Calculated properties

clean TiN(100), tetrakis(dimethylamido)hafnium adsorbed on a full inhibitor layer of butanal (bound by butanal → C4H7O* + ½ H2; 5.6 per nm²), less one molecule per cell,, 1.78 nm² cell, gas at 10 Pa
functional: transition-state theory on rev-vdW-DF2//r²SCAN+rVV10
remark: not checked against measurements; with estimated vibrations
log10 of the fractional coverage of physisorbed or chemisorbed intact molecules in equilibrium with the gas at 250 °C, not counting reactions: -9.7

a-SiO$_2$ (4.1 OH/nm²), (1-ethyl-1,4-cyclohexadiene)(ethylbenzene)ruthenium adsorbed, 1.45 nm² cell, gas at 10 Pa
functional: transition-state theory on optB88-vdW//r²SCAN+rVV10
remark: not checked against measurements; one patch of a glass that a learned potential made; the reference surface relaxed to a lower form; the slab has a lower form
log10 of the fractional coverage of physisorbed or chemisorbed intact molecules in equilibrium with the gas at 250 °C, not counting reactions: -1.2

a-Ta$_2$O$_5$ (4.7 OH/nm²), (2,4-dimethylpentadienyl)(ethylcyclopentadienyl)ruthenium adsorbed, 1.27 nm² cell, gas at 10 Pa
functional: transition-state theory on HSE06-D3(BJ)//r²SCAN+rVV10
remark: not checked against measurements; one patch of a glass that a learned potential made; the slab has a lower form
log10 of the fractional coverage of physisorbed or chemisorbed intact molecules in equilibrium with the gas at 250 °C, not counting reactions: -0.1

non-crystalline Si$_3$N$_4$ with 4.3 surface NH$_2$ and 4.3 surface NH per square nanometer, WF6 adsorbed on a full inhibitor layer of acetylacetone (enol) (bound by Hacac + NH2* → C5H7O2* + NH3; 3.4 per nm²), 1.16 nm² cell, gas at 10 Pa
functional: transition-state theory on r²SCAN+rVV10
remark: not checked against measurements; one patch of a glass that a learned potential made; the slab has a lower form; with estimated vibrations
log10 of the fractional coverage of physisorbed or chemisorbed intact molecules in equilibrium with the gas at 400 °C, not counting reactions: -10.0